## GeSe with an amorphous structure, reaction Ge-Se + HCl → Ge-Cl + H-Se of one molecule with one Ge-Se bond, unreacted molecule beside one Ge–Se bond (2.55 Å, chosen for a low saddle-point energy), Ge under attack 2-fold coordinated by Se, leaving Se 2-fold by Ge at 107° to the bond
r²SCAN+rVV10 results
remark: a learned potential made the glass
Ge–Se distance for the scissile bond (attacked to departing atom): 2.70 Å
d(Ge–Cl) between the attacked atom and the Cl from the molecule: 3.81 Å
d(Cl_molecule–H_transferred): 1.36 Å
Se···H distance (leaving atom to transferred atom): 2.01 Å